Task: estimate the r2SCAN+rVV10 result for monoclinic BaBiCuSe<sub>3</sub> [P2<sub>1</sub>/m] (remark: without LO-TO splitting).
Answer: highest phonon wavenumber at q = 0 (without LO–TO splitting) 185 cm⁻¹

Task: estimate the r2SCAN+rVV10 result for monoclinic BaSrGaGeN [P2<sub>1</sub>/m] (remark: without LO-TO splitting).
Answer: highest phonon wavenumber at q = 0 (without LO–TO splitting) 603 cm⁻¹